DFT results

Crystal	Space group	System	Functional	Remark	Result
Ti5Ga2C3	R-3m, #166	neutral antisite Ga on the C sublattice (site 2 of 2), 40-atom simulation cell	r²SCAN	-	density of states within about 0.4 eV of the Fermi energy 0.370 states/eV per atom
K2AuCoO4	Amm2	(010) surface, 4.4 Å film	HISS	-	calculated band-gap energy 4.6 eV
Ba2CaAu	R3m	neutral Ba vacancy (12-fold site), 28-atom cell, from the pure elements	HSE06	doubtful: it includes the strain energy of another functional's geometry	defect formation enthalpy ΔH_f 0.9 eV
Mg4IrNiIn2	P-6m2, #187	-	LDA	-	density of states within about 0.4 eV of the Fermi energy 0.478 states/eV per atom
LaTaN2O	Pbcm, #57	(010) surface plane, 8.4-Å-thick slab	TM	doubtful: it includes the strain energy of another functional's geometry	γ_surf 1.6 J m⁻²
SrMgHfPt2	I-4m2, #119	(100) surface plane, 8.7-Å-thick slab	LDA	doubtful: it includes the strain energy of another functional's geometry	γ_surf 1.3 J m⁻²
Zr5Ge3	P63/mcm	Sb substituting for Ge, 1 in 12	r2SCAN+D3(BJ)-ATM+SOC	doubtful: it includes the strain energy of another functional's geometry	substitution energy 0.3 eV
Y4ScSb5	I4/m, #87	(100) surface plane, 14.4-Å-thick slab	r²SCAN	-	density of states within about 0.2 eV of the Fermi energy 0.115 states/eV per atom
VCdI4	-	neutral antisite vanadium on the I sublattice (next to 1 Cd and 2 V) in a sheet, 36-atom simulation cell	r2SCAN+D3(BJ)-ATM	doubtful: the run may have ended in a false, metastable or unconverged electronic or spin state	total magnetization of the cell 22 μ_B; largest atomic spin magnetic moment 2.988 μ_B
double perovskite Cs2NaBiF6	-	neutral vacancy on the Cs sublattice, 30-atom simulation cell	LDA	-	calculated largest E_g near the Fermi energy 4.817 eV; calculated E_LUMO − E_HOMO 0.000 eV
Sc2CuNi5Ge	Cm, #8	-	PBEsol	-	formation energy per atom -0.4 eV per atom
W2MoN3	P-6m2, #187	substitutional C impurity at the N site (next to 6 W), sublattice concentration 1/12	MACE-MPA-0 (machine-learned potential)	-	substitution energy 0.6 eV